{"formula": "a-Si2N2O (NH2: 1.7 nm⁻², OH: 3.4 nm⁻², NH: 3.4 nm⁻²)", "case": "recoil ejection of O from the surface, outward normal impulse on the oxygen atom, bound to the surface via 2 silicon neighbors and recessed 2.79 Å from the highest atom, 1.18 nm² simulation cell at 0 K", "xc": "r2SCAN molecular dynamics", "remark": "not checked against measurements; it passes close to another atom; a learned potential made the glass", "minimum recoil energy for ejection [eV]": 16.6, "Eth(recoil)/E_removal(frozen atoms)": 1.74}
{"formula": "amorphous HfO2 with 6.7 OH per nm², then modified (OH replaced by F: 1.7 per nm²)", "case": "recoil ejection of HfF from the surface, kick along the outward normal to the group HfF as a whole, which has 5 Hf-O bonds to the surface and whose Hf lies 3.22 Å below the highest atom, 1.19 nm² cell at 0 K", "xc": "r2SCAN molecular dynamics", "remark": "not checked against measurements; may be off, as the trajectory didn't conserve energy well; a learned potential made the glass; the threshold for a recoil of one of its atoms alone could be quite different", "recoil ejection threshold for Hf leaving as HfFO(OH) [eV]": 17.1}
{"formula": "AlN(10-10):F,H (F on each top Al, H on each top N)", "case": "recoil ejection of AlF from the surface, T = 0 K, supercell area 0.93 nm², outward normal recoil of the whole AlF species, with its Al atom 1.56 Å deeper than the topmost atom and 3 Al–N bonds to the surface", "xc": "r2SCAN molecular dynamics", "remark": "not checked against measurements; the threshold for a recoil of one of its atoms alone could be quite different", "minimum recoil energy for ejection [eV]": 14.4, "Eth(recoil)/E_removal(frozen atoms)": 1.55}
{"formula": "(110)-oriented tungsten with 7.1 × 10¹⁴ fluorine atoms/cm² added to its bare surface", "case": "recoil ejection of W from the surface, kick along the outward normal to W, 10 W-W and 2 W-F bonds to the surface, 1.55 Å below the highest atom, 0.85 nm² cell at 0 K", "xc": "r2SCAN molecular dynamics", "remark": "this method missed its lab check on differences between elements' cohesive energies; the free atom's calculated spin isn't the real one's; it probably has to squeeze past another atom", "recoil ejection threshold for W leaving as WF [eV]": 11.7}